Task: estimate the r2SCAN-D4//ωB97X-D3(BJ) result for electron-impact dissociative ionization of gaseous Mn(OH)(acac) to Mn(OH)⁺ and neutral acac, with 2 electrons leaving (acac: acetylacetonato) (remark: not checked against measurements).
Answer: reaction threshold energy from thermochemistry at 0 K 11.88 eV

Task: estimate the DD-PBE0 on HSE06 geometries result for a defect pair of B at the Al position and Zr at the Al position in wurtzite aluminium nitride (charge 0, spin 1/2, about C1 symmetry, nucleus: Al with 4 N at 1.87 to 1.94 Å, 2.89 Å from the atom with the most spin).
Answer: ²⁷Al quadrupolar coupling constant -4.35 MHz and spin density integrated over the atom's Voronoi cell 0.055 electrons

Task: estimate the HSE06 hybrid DFT result for a defect pair of C at the O position and Lu at the Hf position in monoclinic hafnium(IV) oxide (P2<sub>1</sub>/c) (charge +2, spin 1/2, on the O site with 3 Hf at a mean 2.08 Å, about C1 symmetry, nucleus: Hf with 6 O at 2.03 to 2.28 Å and 1 C at 2.50 Å, 2.5 Å from the atom with the most spin) (remark: the isotropic part lacks core polarization).
Answer: A<sub>iso</sub>(¹⁷⁷Hf) 63.5 MHz and axial part (A∥ − A<sub>iso</sub>)/2 of the ¹⁷⁷Hf hyperfine tensor 6.59 MHz

Q: What does r2SCAN+rVV10 give for the band of the skeletal bend at C bonded to three C, Pt and Ru (mixed with the C-C stretch of CH2 bonded to C and Ru; rock of CH2 bonded to C and Ru; the highest in wavenumber of 4 such; one mode per cell) at the reacting site after the step Pt(MeCp)Me3 → C9H15Pt* + H* (Pt(MeCp)Me3 dissociates at a C-H bond of the ring's methyl) on p(2×2)-O on Ru(0001) at a quarter monolayer in hcp hollows (1.0 nm² surface cell) (remark: such values missed their lab check in r2SCAN+rVV10; the product may have lower forms)?
A: The harmonic vibrational wavenumber ν̃ is 655 1/cm and the harmonic frequency with H replaced by D is 602 1/cm.

Q: What does ωB97M-V/SMD//B3LYP-D4 give for the third transition state in the aqueous cleavage of the Si-N bond of Si(NHSiH3)2(NH2)-NHSiH3 (a cluster model of silicon nitride) by F⁻ with NH4⁺ (3 further explicit waters, etchant at 1 mol/L, its parts already together, associative path; at this point: H transfer)?
A: The Si–N(leaving group) Wiberg bond index is 0.52, the IAO net charge q(Si) of the central atom is 1.72 e and the IAO partial charge of the leaving nitrogen atom is -1.06 e.

Task: estimate the r2SCAN on r2SCAN+rVV10 geometries result for a surface S atom (bonded to H, and to 2 O of the adsorbate; 0.9 Å above the adsorbate-free surface's top heavy atom) beside reacted O3 (split into HO2 (with H from the slab, on S) and HOS (with SH from the slab, on Zn)) on zinc-blende ZnS(110) with one H<sub>2</sub>S per top-layer Zn, one third dissociated to SH + H (at a coverage of 0.82/nm²) (remark: the surface is metastable, as it has a lower form; other products may be lower).
Answer: Bader charge on S in the ground state 1.85 e

Q: What does rev-vdW-DF2 give for the CH<sub>3</sub> adsorbate on the Si termination of TiSi<sub>2</sub>(111) (C54 structure) with an existing bromine adlayer of 8.8 atoms nm⁻² (supercell area of 1.36 nm²) (remark: the surface itself rearranges; the layer rearranges into a lower form than its reference; the search may have missed a lower arrangement of the layer; may include a further rebuilding of the surface; the layer is metastable)?
A: The sum of net atomic Bader charges over the adsorbate is -0.55 e, the change in surface work function after adsorption is -0.14 eV and the top harmonic vibrational frequency of the adsorbed species is 3089 1/cm.

Task: estimate the r2SCAN ΔSCF on r2SCAN+rVV10 geometries result for an F atom (bonded to Zn of the surface; accepting an H bond from O) of reacted NF3 (split into NO (with O from the slab, on O) and 3 × F (on Zn)) on hydroxylated wurtzite ZnO(0001) surface with 5.6 OH per nm² in bridge sites (at a coverage of 0.92/nm²) (remark: not checked against measurements; the slab has an unscreened polarization field; other products may be lower).
Answer: chemical shift ΔE<sub>b</sub> of the fluorine 1s binding energy relative to fluorine bonded to nitrogen in NF<sub>3</sub> vapour -7.86 eV, initial-state component of the F 1s binding energy shift with respect to F bound to N in gaseous NF<sub>3</sub> -5.71 eV and final-state contribution to the F 1s core-level shift relative to F bonded to N in gas-phase NF<sub>3</sub> -2.15 eV

Task: estimate the r2SCAN molecular dynamics result for the recoil ejection of AlF from the surface of aluminum (111) (clean starting surface, added fluorine coverage 4.8 nm⁻²) (kick along the outward normal to the group AlF as a whole with ligands that it shared with its neighbours, which has 8 Al-Al and 1 F-Al bonds to the surface and whose Al lies 4.36 Å below the highest atom, 0.83 nm² cell at 0 K) (remark: this method missed its lab check on differences between elements' cohesive energies; it probably has to squeeze past another atom; the threshold for a recoil of one of its atoms alone could be quite different).
Answer: minimum recoil energy for ejection 5.34 eV and threshold recoil energy normalized to the frozen-atom removal energy 1.05

Task: estimate the HSE06 hybrid DFT result for a defect pair of N at the O position and Ta at the Hf position in hafnium zirconate (HfZrO<sub>4</sub>) (Pc) (polar orthorhombic phase, Hf and Zr in alternate (001) planes, charge -1, spin 1/2, on the O site with 2 Hf and 2 Zr at a mean 2.19 Å, about C1 symmetry, nucleus: Zr with 7 O at 2.04 to 2.25 Å, 3.46 Å from the atom with the most spin) (remark: hardly checked against measurements for such a metal; the isotropic part is numerically unsure by about 3 MHz; the isotropic part lacks core polarization).
Answer: ⁹¹Zr Fermi contact term A<sub>iso</sub> -12.2 MHz

Task: estimate the RPBE//r2SCAN+rVV10 result for the etch step (*O)2(*S)SiF + HF(g) + NH3(g) → (*O)2SiF2 + *SH + NH3(g) (HF breaking the Si-S back bond, with NH3 as the proton's relay; S in place of one of the site's O neighbours) on OH-terminated SiO<sub>2</sub>(101) (α-cristobalite, single silanols, 4.9 OH nm⁻²) (cell area 1.63 nm²) (remark: not checked against measurements; a proton is already shared or passed in the adsorbed state).
Answer: co-adsorption energy of the two reactant molecules (negative if bound) -0.92 eV

Q: What does CCSD(T)//ωB97X-D3(BJ) give for the metathesis reaction GeCl<sub>4</sub> + BBr<sub>3</sub> → GeBrCl<sub>3</sub> + BBr<sub>2</sub>Cl in the gas phase (remark: not checked against measurements)?
A: The enthalpy of reaction at 298 K is -15.2 kJ mol⁻¹.

Task: estimate the r2SCAN+rVV10//rev-vdW-DF2 result for N<sub>2</sub>H<sub>4</sub>* → 2 NH<sub>2</sub>* on Cp-precovered Ir(211) (1.6 Cp/nm²) (supercell area of 1.82 nm²) (remark: the same calculation in rev-vdW-DF2 missed its lab check on clean surfaces' barriers; any barrier to entering the layer is left out).
Answer: transition-state energy relative to the gas-phase reactant -1.61 eV

Q: What does r2SCAN+rVV10 give for perovskite BaTiO3 with 6 Ca for Ba and 6 Zr for Ti in 8 formula units (one quasi-random cell, stress-free, space group Cc) (remark: not checked against measurements)?
A: The calculated bandgap is 3.65 eV.

Task: estimate the RPBE result for an O vacancy near the interface of amorphous Al2O3 on SnO(001) (1.7 Å into the amorphous Al2O3 from interface 1, total charge 0, reaction: the O vacancy + H2 → 2 H on its cations) (remark: one path at one site in one model; not checked against measurements).
Answer: relative energy of the initial state (zero: separated neutral site and H<sub>2</sub> gas molecule) 0.22 eV, E<sub>TS</sub> relative to neutral site + H<sub>2</sub>(g) 0.96 eV and energy of the final state with respect to the neutral site plus free H<sub>2</sub> -0.40 eV

Task: estimate the optB88-vdW//rev-vdW-DF2 result for the reaction Mo(CH2CHCH2)Cp(CO)2* → Mo(CH2CHCH2)Cp(CO)* + CO* on Mo(321) precovered with 10.8 O per nm² (supercell area of 1.67 nm²) (remark: the same calculation in rev-vdW-DF2 missed its lab check on clean surfaces' barriers; the barrier may be far too high, as the path may not begin at the reactant's lowest pose; the saddle has no imaginary mode on a rigid slab; the clean surface was searched harder than the layer; it binds differently on the clean surface).
Answer: coverage-induced shift of the transition-state energy from its clean-surface value, both relative to the gas phase 5.35 eV

Task: estimate the r2SCAN+rVV10 result for the reaction Si-N + HBr → Si-Br + H-N of one molecule with one Si-N bond in amorphous hydrogenated silicon-rich nitride (SiN:H) with 13 atomic percent hydrogen (simulation cell Si<sub>52</sub>N<sub>56</sub>H<sub>16</sub>) (one Si–N bond (1.78 Å) chosen for a low-lying TS, with 3 N and 1 Si around the attacked Si and 3 Si around the leaving N, whose other bonds lie at 103° and 113° to it) (remark: not checked against measurements; the glass is a bond-switching model).
Answer: ΔE(free molecule + empty glass → pre-reaction complex) -0.36 eV

Q: What does DD-PBE0 give for interstitial H in amorphous Ga-Zn oxide (Ga:Zn = 1:5) (Fermi level at the conduction band minimum, against ½H2) (remark: a learned potential made the glass; not checked against measurements)?
A: The sample-to-sample standard deviation of the lowest-energy-site formation energy, charge state +1 is 0.20 eV.

Q: What does ωB97M-V/SMD//B3LYP-D4 with no outer waters give for aqueous [Zn(C5H7O2)2(H2O)2] (octahedral, singlet, ligand bound by 4 carbonyl O; ligand, in any protonation state: acetylacetonate)?
A: The highest occupied orbital eigenvalue ε<sub>H</sub> is -8.640 eV, the LUMO energy level (E<sub>LUMO</sub>, potentially a diffuse state) is 0.643 eV, the continuum solvation energy is -89.6 kJ mol⁻¹ and the dipole moment is 5.48 D.

Q: What does r2SCAN meta-GGA give for O trapped at a vacancy of P in MoP (P-6m2) (O next to 3 Mo, including the vacancy's formation, O taken from H2O with release of H2, removed P referred to the pure element) (remark: not checked against measurements)?
A: The E<sub>sol</sub> (no ZPE) is 3.18 eV and the ZPE-corrected solution energy is 2.96 eV.

Q: What does r2SCAN + transition-state theory with a kT/h prefactor give for a Ga dangling bond with two As and one O back-bond near the Al<sub>2</sub>O<sub>3</sub>/cation-terminated In<sub>0.5</sub>Ga<sub>0.5</sub>As(001) interface (0.5 Å into the In0.5Ga0.5As from interface 2, the lower cation-terminated (001) face of In0.5Ga0.5As against Al2O3, total charge 0, reaction: among the atoms of Ga-H + H′2, a step that breaks In-H and H-H and forms Ga-H, In-O and H-H) (remark: one path at one site in one model; a more direct path may be much lower; not checked against measurements)?
A: The zero-point-corrected log10 of the reverse reaction rate in s⁻¹ at 125 °C is 4.4 and the zero-point-corrected log10 of the reverse reaction rate in s⁻¹ at 400 °C is 8.1.

Q: What does HSE06 on r2SCAN geometries give for an O atom (bonded to 3 In and 1 Ga; 3.90 Å from the defect) at an O vacancy holding one H (charge +1; as H on metal; the missing O was bonded to 1 In, 1 Ga and 1 Zn; nearest metals Ga at 1.8 Å, In at 2.1 Å, Zn at 2.3 Å, Ga at 3.1 Å and In at 3.7 Å) in amorphous multicomponent oxide with In, Ga and Zn cations in a mole ratio of 3:2:1 (remark: such values missed their lab check; a learned potential made the glass; the sign means little, as η is near 1)?
A: The ¹⁷O quadrupole coupling C_Q (eQV_zz/h) is 2.44 MHz.

Q: What does transition-state theory on RPBE//r2SCAN+rVV10 give for the etch step SF4(g) → F (on 1 Si) + SF3 (on 1 Si) (SF4 breaking its S-F bond) on bare Si(111), with adatoms and rest atoms (2×2) (1.54 nm² cell) (remark: not checked against measurements)?
A: The log10 of the rate per vacant site in s⁻¹ for barrier crossing from the gas phase, 1 Torr and 25 °C is -3.2, the log10 of the rate per vacant site in s⁻¹ for barrier crossing from the gas phase, 1 Torr and 250 °C is -1.5 and the log10 of the rate per vacant site in s⁻¹ for barrier crossing from the gas phase, 1 Torr and 600 °C is -0.3.

Task: estimate the PBE0-D3(BJ)/SMD//B3LYP-D4 result for H<sub>2</sub>O<sub>2</sub>/HCl oxidation of the Ge-Ge bond in Ge(GeH<sub>3</sub>)<sub>2</sub>(OH)-GeH<sub>3</sub>, a cluster model of germanium, in water (3 more explicit waters, c(etchant) = 1 mol/L, etchant preassembled, oxidation in one step) (remark: this method missed its lab check; the change with temperature is unreliable; another saddle is lower in this method; ωB97M-V's barriers for Ge and SiGe are far above those from measured etch rates).
Answer: decadic logarithm of the Eyring–Polanyi rate per bond in s⁻¹ at 80 °C with the pre-formed etchant complex at 1 mol dm⁻³ -7.6